orthorhombic SrO2 [No. 62] by r2SCAN+rVV10 -> ΔHf -2.14 eV atom⁻¹; vs experimental value: SrO2 (tetragonal, I4/mmm): formation enthalpy = -633.5 kJ/mol (298 K)
α-Sr3(PO4)2 [R-3m] by r²SCAN -> ΔHf -3.16 eV atom⁻¹; vs experimental value: formation enthalpy = -985.4 kcal/mol, or -3.287 eV/atom (298 K)
orthorhombic ScTeSe [No. 63] by r2SCAN+rVV10 -> ΔHf -1.43 eV atom⁻¹
monoclinic CuRhZr2 [No. 11] by r2SCAN+rVV10 -> ΔHf -0.52 eV atom⁻¹
Sc4P3S [Cmmm] by r²SCAN -> ΔHf -1.85 eV atom⁻¹
triclinic ZnCu2GeTe2S2 [No. 1] by HSE06 -> ΔHf -0.41 eV atom⁻¹
rhombohedral VTiN2 [No. 166] by r²SCAN -> ΔHf -1.62 eV atom⁻¹
tetragonal InPd5P [No. 123] by r²SCAN -> ΔHf -0.60 eV atom⁻¹
Nb4Fe2N [Fd-3m] by r²SCAN -> ΔHf -0.48 eV atom⁻¹
triclinic Dy12Ge5S28 [No. 1] by r2SCANh -> ΔHf -1.76 eV atom⁻¹
orthorhombic Ga4Se3 [No. 58] by r2SCAN+rVV10 -> ΔHf -0.48 eV atom⁻¹
monoclinic NbAlO4 [No. 8] by r²SCAN -> ΔHf -2.94 eV atom⁻¹
LaPd8Cu4 [I4/mmm] by r²SCAN -> ΔHf -0.34 eV atom⁻¹
MoF3 [R-3c] by r²SCAN -> ΔHf -2.60 eV atom⁻¹
tetragonal PbNd2O [No. 129] by HSE06 -> ΔHf -1.89 eV atom⁻¹
zircon-type LuVO4 [I41/amd] by HSE06 -> ΔHf -3.10 eV atom⁻¹
tetragonal ZrHf7O16 [No. 119] by r2SCAN+rVV10 -> ΔHf -3.82 eV atom⁻¹
Er4UC4 [I4/m] by r²SCAN -> ΔHf -0.48 eV atom⁻¹
Sr3Ga3NbSi2O14 [P321] by HSE06 -> ΔHf -2.75 eV atom⁻¹
tetragonal Cd3HgTe4 [No. 121] by r2SCAN+rVV10 -> ΔHf -0.42 eV atom⁻¹
orthorhombic PdK2P2 [No. 63] by HSE06 -> ΔHf -0.62 eV atom⁻¹
orthorhombic InCu5Y12 [No. 71] by revTPSS -> ΔHf -0.19 eV atom⁻¹
orthorhombic Ga4CdBaO8 [No. 44] by r²SCAN -> ΔHf -2.14 eV atom⁻¹
LaZnPO [P4/nmm] by r2SCAN+rVV10 -> ΔHf -2.11 eV atom⁻¹